Q: What does DD-RSH-CAM give for Nb on Ti's site in rhombohedral BaTiO3 (R3m) (remark: a further charge may be stable; this method missed its lab check)?
A: The highest stable defect charge state is 1 e and the lowest stable charge state q is 0.00 e.